First-principles data

* YMgNi in P-62m, #189: r2SCAN energy of formation -0.26 eV/atom
* BaMg2Pt in Cmcm: r2SCAN+rVV10 energy of formation -0.59 eV/atom
* KCu3Te2 in C2/m, #12: r2SCAN+rVV10 energy of formation -0.38 eV/atom
* Zr4Al3C6 in P-6m2, #187: r2SCAN energy of formation -0.63 eV/atom
* BaNb2O3N in Pmm2: r2SCAN energy of formation -2.37 eV/atom
* BaIrSi in P4/nmm, #129: PBE energy of formation -0.74 eV/atom
* BaPtP in P2_13, #198: r2SCAN+rVV10 energy of formation -1.25 eV/atom
* Ti3GaC2 in P6_3/mmc, #194: r2SCAN energy of formation -0.93 eV/atom
* BaCu2MnO6 in R-3, #148: r2SCAN+U energy of formation -1.60 eV/atom
* Ca2Ti2O5Cl2 in I4/mmm, #139: rev-vdW-DF2 energy of formation -3.12 eV/atom
* Ca6AlSbO2 in P4/mmm, #123: r2SCAN energy of formation -1.69 eV/atom
* Ba2PCl in Fd-3m, #227: r2SCAN+rVV10 energy of formation -2.00 eV/atom
* CaLaPtGe in Amm2, #38: r2SCAN energy of formation -0.99 eV/atom
* BaNiAs in P6_3/mmc, #194: PBEsol energy of formation -0.73 eV/atom
* Ti2W4Al2C5 in R3m, #160: r2SCAN energy of formation -0.41 eV/atom
* Tl2MoS4 in I-42m, #121: r2SCAN+rVV10 energy of formation -0.54 eV/atom